formula, space group, system, functional, surface energy [J/m²]
AgMg(11-20) surface, #166, 7.5 Å slab, EAM (force field), 0.7
InScN2(110) surface, #123, 9.2 Å slab, PET-OMat-S (machine-learned potential), 0.9